Calculated properties

Calculations on the reaction Si-H + NH3 → Si-NH2 + H2 of one molecule with one Si-H bond in hydrogenated amorphous silicon carbonitride (a-SiCN:H, 39 at.% H, Si36N22C28H54 cell) (at one 1.49 Å bond picked as typical, with the attacked Si bonded to 2 H and 2 C, and the leaving H to 1 Si) with PBE0-D3(BJ) on r2SCAN+rVV10 geometries (remark: barely checked against measurements; the glass is a bond-switching model; probably about 0.2 eV too low, to judge by coupled cluster on molecules; includes a lasting rearrangement of the glass) yield a reaction barrier measured from the free molecule and the empty glass of 1.67 eV.

Calculations on the gas-phase ligand exchange Nb((CH3)3CN)(N(CH3)2)3 + AlH3 → NbH((CH3)3CN)(N(CH3)2)2 + AlH2(N(CH3)2) with transition-state theory with Eckart tunneling on PBE0-D3(BJ)//ωB97X-D3(BJ) (remark: not checked against measurements; in ωB97M-V at 300 °C it's limited by collisions, so only an upper bound; overstated, as the saddle lies below the reactants; the pair may be trapped as a complex) yield a log₁₀ of the second-order rate constant (cm³ molecule⁻¹ s⁻¹) in the infinite-pressure limit at 100 °C of -9.4, a log₁₀ of the second-order rate constant (cm³ molecule⁻¹ s⁻¹) in the infinite-pressure limit at 200 °C of -9.3, a log₁₀ of the second-order rate constant (cm³ molecule⁻¹ s⁻¹) in the infinite-pressure limit at 300 °C of -9.3 and a log₁₀ of the second-order rate constant (cm³ molecule⁻¹ s⁻¹) in the infinite-pressure limit at 400 °C of -9.2.

Calculations on interstitial As in beta-Si3N4 (P63/m) with r2SCAN (remark: the spin is unsure; a lower state may be missing) yield a N_unpaired (q = +3) of 0.0, a N_unpaired (q = +2) of 1, a N_unpaired (q = +1) of 0.0, a N_unpaired (q = 0) of 1, a N_unpaired (q = -1) of 0.0 and a N_unpaired (q = -3) of 0.0.

Calculations on the reaction PH* → P* + H* (decomposition of an adsorbed fragment; the group's H moves to a surface Ge atom that is bonded to its site) bridging neighbouring atoms of two dimers in one row (Si and Si) on otherwise bare Si0.5Ge0.5(001)-2×1 surface, biaxially strained by −2.0% to match the in-plane lattice of Si (2.36 nm² cell) with transition-state theory on r2SCAN+rVV10 (remark: this method missed its lab check on barriers; one random arrangement of the alloy; the reference surface relaxed to a lower form) yield a log10 of the rate constant in s⁻¹ at 400 °C of 4.5, a log10 of the rate constant in s⁻¹ at 600 °C of 6.4, a log10 of the rate constant in s⁻¹ at 800 °C of 7.6 and a log10 of the rate constant in s⁻¹ at 1000 °C of 8.5.

Calculations on the reaction Al* + 3 F* + CO(g) → AlF3(CO)(g) at the added Al atom (originally bonded to 5 F) on α-AlF3(01-12) plus one AlF3 unit (1.92 nm² cell) with RPBE//r2SCAN+rVV10 (remark: not checked against measurements) yield an overall reaction energy, normalised to the number of atoms removed of 1.31 eV.

With one-shot HSE06 on r2SCAN+rVV10 orbitals and geometries, we obtain for a free-standing (101) film of 5 cation layers cut from tetragonal (P42/nmc) ZrO2 (indexed on a 3.6 × 3.6 × 5.2 Å cell, with 2 H2O taken up on each face per 45 Å² cell) (remark: not checked against measurements) a total energy referenced to the bulk monoclinic (P21/c) crystal and isolated H2O molecules at T = 0 K of 181.4 meV per cation and a total energy of the corresponding bulk phase relative to the bulk m-phase (P21/c) of 96.6 meV per cation.

Calculations on a substitutional Bi impurity at the In site in cubic indium(III) oxide (on the In site with 6 O neighbours at a mean 2.19 Å, net spin 0 μB at charge +2 and 1 μB at charge +1, in a metastable form at charge +2) with HSE06 (remark: the host also self-traps holes; such values missed their lab check) yield an emission FWHM at 0 K for hole capture in charge state +1 of 0.53 eV.

Calculations on the gas-phase ligand exchange WO2Cl2 + Si2H6 → WH(O)2Cl + SiH3SiH2Cl with r2SCAN-D4//ωB97X-D3(BJ) (remark: not checked against measurements) yield a reaction enthalpy ΔH_r (298 K) of 52.6 kJ mol⁻¹.

With r2SCAN+rVV10 with PBEsol's Born charges and ε∞, we obtain for silicon-alloyed rutile TiO2 containing 1 Si in place of Ti per 8 formula units ((110) film clamped to the lattice of SnO2, space group P1, the ideal rutile cell's axes a ≤ b, single domain at 0 K and fixed strain) (remark: this method missed its lab check; for one orientation of the dopants; the cell is polar, so this may be a frozen ferroelectric's response; undoped rutile TiO2 comes out much too soft) an average total (electronic + ionic) dielectric constant of 43.2, a static out-of-plane permittivity of 36.7, a zero-frequency relative permittivity along a of 43.9, a zero-frequency dielectric constant for E ∥ b of 38.7 and a static k value in the c direction of 46.9.

Calculations on Y/F co-substituted polar orthorhombic Hf0.5Zr0.5O2, Y at 6.25% of the cation sublattice and F at 3.12% of the anion sublattice (stress-free, one quasi-random Hf15Zr15Y2O62F2 cell, lowest unconstrained path found for polarization reversal in 32 formula units) with HSE06 on r2SCAN+rVV10 geometries (remark: not checked against measurements) yield a polarisation switching barrier of 57.9 meV per formula unit.

With HSE06 on r2SCAN geometries, we obtain for an In atom (neighbours O at 2.13, 2.14, 2.19, 2.19, 2.27 and 2.37 Å; nearest metal Zn at 2.87 Å; 4.28 Å from the defect) at an O vacancy (charge +1; the missing O was bonded to 1 In and 2 Zn; nearest metals Zn at 1.8 Å, In at 2.0 Å, Zn at 2.3 Å, Zn at 3.4 Å and Zn at 3.5 Å) in amorphous In-Zn-O with In:Zn = 1:1 (remark: not checked against measurements; a learned potential made the glass; this method's Ga and In couplings were 30 to 70% too small in two measured radicals; the isotropic part lacks core polarization; this form is never the stable one in HSE06) a ¹¹⁵In isotropic hyperfine coupling constant of -18.3 MHz, an A_min(¹¹⁵In) (hyperfine principal value of smallest magnitude) of -17.9 MHz, a principal ¹¹⁵In hyperfine coupling constant of intermediate magnitude of -18.4 MHz and a principal hyperfine parameter A_ii of ¹¹⁵In (largest in magnitude) of -18.8 MHz.

Calculations on 1/2[1-10](111) slip in indium(III) antimonide (#216) (in the shuffle set, under 3% tensile strain along the plane's normal, counting the work against that constant stress) with r2SCAN (remark: not checked against measurements) yield an unstable stacking fault energy γ_usf with relaxation only normal to the slip plane of 740 mJ/m², a fractional slip displacement at the energy maximum, relaxed only along the plane normal of 0.5 and a peak restoring shear stress from the GSFE curve, normal-only relaxation of 5.39 GPa.

With HSE06 on r2SCAN geometries, we obtain for an O atom (bonded to 1 In, 1 Ga and 1 Zn; to 2 In, 1 Ga and 1 Zn without the defect; 2.88 Å from the defect) at an O vacancy holding one H (charge -1; as H on metal; the missing O was bonded to 2 In, 1 Ga and 1 Zn; nearest metals Zn at 1.6 Å, In at 2.0 Å, In at 2.7 Å, Ga at 3.3 Å and Zn at 3.4 Å) in a-InGaZnO4 at a low density of 5.53 g/cm³ (remark: such values missed their lab check; a learned potential made the glass; metals trap two of the electrons, and in HSE06 such forms are almost never as stable as charge +1; includes a lasting rearrangement of the glass; the sign means little, as η is near 1) a ¹⁷O QCC (C_Q) of 5.88 MHz.

With optB88-vdW on rev-vdW-DF2 geometries, we obtain for an ordered monolayer of the phosphonic acid C11H25O3P (R-PO(OH)2 → RPO3H* + ½ H2, R = undecyl) on bare Cu(100) substrate (5.26 molecules per nm², 2 per cell) (remark: not checked against measurements; a proton has passed between the heads, so the equation gives their average form) a reaction energy per molecule relative to the uncoated surface and gas-phase molecules (negative = favorable) of -3.07 eV.

With r2SCAN-D4//PBE0-D3(BJ), we obtain for the gas-phase reaction GaMe2(NHMe) → GaHMe2 + HN=CH2 (remark: not checked against measurements; the saddle lies below the separated products) an enthalpy of activation at 298 K (one step) of 147.3 kJ mol⁻¹.

Calculations on the reaction Si-O + H2O → Si-OH + H-O of one molecule with one Si-O bond in amorphous CaMgSi2O6 (at one 1.91 Å bond picked for a low product, with the attacked Si bonded to 5 O, and the leaving O to 2 Si and 1 Mg at angles of 93° and 138° to the bond, at the transition state) with r2SCAN+rVV10 (remark: a learned potential made the glass; other bonds change too; the highest of 2 saddles) yield an imaginary frequency (rest of the glass fixed) of 314 cm-1, an interatomic distance from the attacked Si center to the leaving-group O of 2.48 Å, a distance between the attacked Si and the O of the molecule of 2.14 Å, a d(O_molecule–H_transferred) of 1.14 Å and an O(leaving)–H(transferred) distance of 1.31 Å.